DFT results

At the PBEsol level, In2GaP3 [P3m1, no. 156] shows a computed minimum direct energy gap of 0.519 eV.